Calculated properties

Calculations on LaFCl2 (P6_3/mmc) with HSE06+BSE (remark: doubtful) yield an EB of the lowest-lying direct exciton of 1.415 eV, an EX (lowest bright state) of 4.796 eV and a n_BSE(589 nm) of 1.854.